{"compound": "LaSiH", "space_group": "Cmcm", "method": "DFT-r2SCAN", "mass density [g/cc]": 5.13, "formation energy with respect to competing phases [meV atom⁻¹]": -79, "E_coh per atom [eV per atom]": 4.46, "DOS(EF) [per eV per atom]": 0.16}
{"compound": "LiMgCd₃P₃", "space_group": "Cm", "method": "DFT-r2SCAN", "mass density [g/cc]": 4.49, "formation energy with respect to competing phases [meV atom⁻¹]": 10, "E_coh per atom [eV per atom]": 2.52}
{"compound": "TlNbS3", "space_group": "Pnma", "method": "r2SCAN+rVV10", "mass density [g/cc]": 5.71, "formation energy with respect to competing phases [meV atom⁻¹]": 1, "E_coh per atom [eV per atom]": 4.59}
{"compound": "VNiB3", "space_group": "Cmcm", "method": "DFT-r2SCAN", "mass density [g/cc]": 6.02, "formation energy with respect to competing phases [meV atom⁻¹]": -3, "E_coh per atom [eV per atom]": 6.15, "DOS(EF) [per eV per atom]": 0.37}
{"compound": "Hf₂Ta₄Pd", "space_group": "I4/mmm", "method": "DFT-r2SCAN", "mass density [g/cc]": 15.22, "formation energy with respect to competing phases [meV atom⁻¹]": 33, "E_coh per atom [eV per atom]": 7.14, "DOS(EF) [per eV per atom]": 1.05}
{"compound": "Li₄Ga₃Si₃O₁₂Cl", "space_group": "P-43n", "method": "r2SCAN+rVV10", "mass density [g/cc]": 3.01, "formation energy with respect to competing phases [meV atom⁻¹]": 12, "E_coh per atom [eV per atom]": 5.42}
{"compound": "ordered Zr₀.₅Ti₀.₅Tc", "space_group": "Fm-3m", "method": "DFT-r2SCAN", "mass density [g/cc]": 8.61, "formation energy with respect to competing phases [meV atom⁻¹]": 31, "E_coh per atom [eV per atom]": 6.16, "DOS(EF) [per eV per atom]": 0.80}
{"compound": "Li₃CoN₂", "space_group": "P-4m2", "method": "DFT-r2SCAN", "mass density [g/cc]": 3.39, "formation energy with respect to competing phases [meV atom⁻¹]": 45, "E_coh per atom [eV per atom]": 3.53, "DOS(EF) [per eV per atom]": 0.33}
{"compound": "AcNbO₃", "space_group": "Imma", "method": "DFT-PBEsol", "mass density [g/cc]": 9.07, "DOS(EF) [per eV per atom]": 0.45}
{"compound": "WO₃", "space_group": "P2₁/c", "method": "r2SCAN+rVV10", "mass density [g/cc]": 7.56, "E_coh per atom [eV per atom]": 6.57, "experiment": "WO3 (triclinic, P-1): density = 7.16 g/cm³, cohesive energy = 6.3084 eV per atom (0 K)"}
{"compound": "RbAg₂Sc₃Te₆", "space_group": "C2/m", "method": "r2SCAN+rVV10", "mass density [g/cc]": 5.40, "formation energy with respect to competing phases [meV atom⁻¹]": 11, "E_coh per atom [eV per atom]": 4.02}
{"compound": "CsSb", "space_group": "P2₁2₁2₁", "method": "r2SCAN+rVV10", "mass density [g/cc]": 4.57, "formation energy with respect to competing phases [meV atom⁻¹]": -36, "E_coh per atom [eV per atom]": 2.41, "experiment": "density = 4.58 g/cm³ (X-ray)"}
{"compound": "SnSbTe", "space_group": "P-3m1", "method": "DFT-r2SCAN", "mass density [g/cc]": 5.83, "formation energy with respect to competing phases [meV atom⁻¹]": 25, "E_coh per atom [eV per atom]": 2.84, "DOS(EF) [per eV per atom]": 0.07}
{"compound": "K₃Na₃(NO₂)Br₅", "space_group": "P1", "method": "DFT-r2SCAN", "mass density [g/cc]": 2.84, "E_coh per atom [eV per atom]": 3.24}
{"compound": "ScIr₂B₂", "space_group": "P3₁", "method": "DFT-r2SCAN", "mass density [g/cc]": 12.58, "formation energy with respect to competing phases [meV atom⁻¹]": 162, "E_coh per atom [eV per atom]": 6.78, "DOS(EF) [per eV per atom]": 0.48}
{"compound": "CuCdAsSe4", "space_group": "I-4", "method": "r2SCAN+rVV10", "mass density [g/cc]": 5.54, "formation energy with respect to competing phases [meV atom⁻¹]": 66, "E_coh per atom [eV per atom]": 3.01}
{"compound": "Li₄Ca₃Si₄", "space_group": "Immm", "method": "r2SCAN+rVV10", "mass density [g/cc]": 1.96, "formation energy with respect to competing phases [meV atom⁻¹]": 106, "E_coh per atom [eV per atom]": 3.29, "DOS(EF) [per eV per atom]": 0.67}
{"compound": "LuCCl", "space_group": "C2/m", "method": "DFT-r2SCAN", "mass density [g/cc]": 6.41, "formation energy with respect to competing phases [meV atom⁻¹]": 92, "E_coh per atom [eV per atom]": 5.84, "DOS(EF) [per eV per atom]": 0.21}
{"compound": "CaInF₃", "space_group": "R3m", "method": "DFT-r2SCAN", "mass density [g/cc]": 4.01, "formation energy with respect to competing phases [meV atom⁻¹]": 104, "E_coh per atom [eV per atom]": 4.62}
{"compound": "Sr₂NbO₃N", "space_group": "Cc", "method": "r2SCAN+rVV10", "mass density [g/cc]": 5.28, "E_coh per atom [eV per atom]": 6.15}
{"compound": "La₄Pd₁₂Sb", "space_group": "Im-3m", "system": "spin polarisation off", "method": "DFT-r2SCAN", "mass density [g/cc]": 9.86, "E_coh per atom [eV per atom]": 4.83, "DOS(EF) [per eV per atom]": 0.226}
{"compound": "CaAl₂Si₂", "space_group": "P-3m1", "method": "DFT-PBEsol", "mass density [g/cc]": 2.42, "DOS(EF) [per eV per atom]": 0.15}
{"compound": "A15 Ta₃Ge", "space_group": "Pm-3n", "method": "DFT-r2SCAN", "mass density [g/cc]": 15.00, "E_coh per atom [eV per atom]": 7.13, "DOS(EF) [per eV per atom]": 1.206, "experiment": "Ta3Ge (Fe3P type, I-4): density = 14.83 g/cm³ (X-ray density, X-ray powder diffraction)"}
{"compound": "FeNiP₄", "space_group": "P2₁", "method": "r2SCAN+rVV10", "mass density [g/cc]": 5.04, "formation energy with respect to competing phases [meV atom⁻¹]": 27, "E_coh per atom [eV per atom]": 4.44}
{"compound": "Mo₂CCl₂", "space_group": "P-3m1", "method": "r2SCAN+D4", "mass density [g/cc]": 5.50, "formation energy with respect to competing phases [meV atom⁻¹]": 165}
{"compound": "YFe₂H", "space_group": "C2/m", "method": "DFT-r2SCAN", "mass density [g/cc]": 6.29, "formation energy with respect to competing phases [meV atom⁻¹]": 220, "E_coh per atom [eV per atom]": 4.04, "DOS(EF) [per eV per atom]": 0.30}
{"compound": "CaTe2O5", "space_group": "Fmm2", "method": "r2SCAN+rVV10", "mass density [g/cc]": 5.37, "E_coh per atom [eV per atom]": 4.37}
{"compound": "antifluorite Rb₂O", "method": "rev-vdW-DF2", "mass density [g/cc]": 4.03, "formation energy with respect to competing phases [meV atom⁻¹]": -123, "experiment": "density = 4 g/cm³ (cubic, 298 K)"}
{"compound": "Cu₅Al", "space_group": "C2/m", "method": "DFT-r2SCAN", "mass density [g/cc]": 8.03, "formation energy with respect to competing phases [meV atom⁻¹]": 9, "E_coh per atom [eV per atom]": 3.97, "DOS(EF) [per eV per atom]": 0.30}
{"compound": "dyscrasite (Ag₃Sb)", "space_group": "Pmm2", "method": "DFT-r2SCAN", "mass density [g/cc]": 9.38, "formation energy with respect to competing phases [meV atom⁻¹]": 115, "E_coh per atom [eV per atom]": 2.67, "DOS(EF) [per eV per atom]": 0.28, "experiment": "density = 9.74 g/cm³ (dyscrasite)"}
{"compound": "TaSeF3", "space_group": "Cc", "method": "r2SCAN+rVV10", "mass density [g/cc]": 5.76, "formation energy with respect to competing phases [meV atom⁻¹]": 129, "E_coh per atom [eV per atom]": 5.36}
{"compound": "LiBe₂As₂", "space_group": "P-3m1", "method": "DFT-r2SCAN", "mass density [g/cc]": 3.74, "formation energy with respect to competing phases [meV atom⁻¹]": 54, "E_coh per atom [eV per atom]": 3.36, "DOS(EF) [per eV per atom]": 0.24}